PBE0-D3(BJ)//ωB97X-D3(BJ) run on the gas-phase dissociative electron attachment e⁻ + SiH2F2 → SiH2F + F⁻ (remark: not checked against measurements) finished: thermochemical threshold energy at 0 K = 3.32 eV
CCSD(T)//ωB97X-D3(BJ) run on gas-phase dissociative ionization e⁻ + TaMeCl2 → TaCl2 + CH3⁺ + 2 e⁻ (remark: not checked against measurements; a ground state's spin is unsure) finished: thermochemical threshold energy at 0 K = 12.77 eV
r²SCAN-D4//ωB97X-D3(BJ) run on the gas-phase ion-pair formation e⁻ + Ti(NMe2)(OH)3 → Ti(NMe2)(OH)2⁺ + OH⁻ + e⁻ (remark: not checked against measurements) finished: thermochemical threshold energy at 0 K = 9.43 eV
CCSD(T)//ωB97X-D3(BJ) run on gas-phase dissociative electron attachment e⁻ + MoCpMe → MoMe + Cp⁻ (remark: not checked against measurements; some of this molecule's thresholds have a large triples correction) finished: thermochemical threshold energy at 0 K = 1.66 eV
ωB97M-V//ωB97X-D3(BJ) run on gas-phase dissociative electron attachment e⁻ + In(Me-amd) → In⁻ + Me-amd, Me-amd: N,N'-dimethylacetamidinato (remark: not checked against measurements; an atom's spin-orbit lowering may be too small) finished: thermochemical threshold energy at 0 K = 2.97 eV
ωB97M-V//ωB97X-D3(BJ) run on gas-phase dissociative electron attachment e⁻ + SiMe3(NH2) → SiMe2(NH2)⁻ + CH3 (remark: not checked against measurements) finished: thermochemical threshold energy at 0 K = 3.14 eV
ωB97M-V//ωB97X-D3(BJ) run on O⁻ production by DEA to gas-phase NO3 with NO2 as the neutral fragment, parent molecule: the neutral radical of the nitrato ligand (remark: not checked against measurements) finished: thermochemical threshold energy at 0 K = 0.59 eV
CCSD(T)//ωB97X-D3(BJ) run on electron-impact ion-pair formation from gas-phase CH3CHF giving C2H3F⁺ and H⁻, parent molecule: 1-fluoroethyl radical (remark: not checked against measurements) finished: thermochemical threshold energy at 0 K = 11.08 eV
PBE0-D3(BJ)//ωB97X-D3(BJ) run on the gas-phase dissociative electron attachment e⁻ + LaO(OH) → La(OH) + O⁻ (remark: not checked against measurements) finished: thermochemical threshold energy at 0 K = 5.70 eV
r²SCAN-D4//ωB97X-D3(BJ) run on the gas-phase dissociative ionization e⁻ + Ir(MeCp)2 → Ir(MeCp)⁺ + MeCp + 2 e⁻ (remark: not checked against measurements) finished: thermochemical threshold energy at 0 K = 10.82 eV
PBE0-D3(BJ)//ωB97X-D3(BJ) run on gas-phase dissociative ionization e⁻ + RhMe(CO)2 → RhMe(CO) + CO⁺ + 2 e⁻ (remark: not checked against measurements) finished: thermochemical threshold energy at 0 K = 15.58 eV
r²SCAN-D4//ωB97X-D3(BJ) run on gas-phase electron-impact dissociative ionization W(CO)4 + e⁻ → CO⁺ + W(CO)3 + 2e⁻ (remark: not checked against measurements) finished: thermochemical threshold energy at 0 K = 15.95 eV
ωB97M-V//ωB97X-D3(BJ) run on the gas-phase dissociative electron attachment e⁻ + tBuOH → (CH3)2COH⁻ + CH3, parent molecule: tert-butanol (remark: not checked against measurements) finished: thermochemical threshold energy at 0 K = 3.72 eV
ωB97M-V//ωB97X-D3(BJ) run on gas-phase electron-impact dissociative ionization InH(NH2)2 + e⁻ → NH2⁺ + InH(NH2) + 2e⁻ (remark: not checked against measurements) finished: thermochemical threshold energy at 0 K = 14.30 eV
ωB97M-V//ωB97X-D3(BJ) run on the gas-phase dissociative electron attachment e⁻ + GaMe2(NEtMe) → GaMe2⁻ + NEtMe (remark: not checked against measurements) finished: thermochemical threshold energy at 0 K = 2.39 eV
B2GP-PLYP-D3(BJ)//ωB97X-D3(BJ) run on gas-phase dissociative ionization e⁻ + SiMe3(OEt) → SiMe3 + OEt⁺ (rearranged) + 2 e⁻ (remark: not checked against measurements) finished: thermochemical threshold energy at 0 K = 11.31 eV